B4 Cd1 Cu1 H16 (space group #35) by PET-OMat-S (machine-learned potential) → lowest ω_opt(Γ) (< 0 if imaginary) -242.6 cm-1
Al2 La1 Lu1 O6 (space group #123) by SevenNet-0 (machine-learned potential) → lowest ω_opt(Γ) (< 0 if imaginary) -111.9 cm-1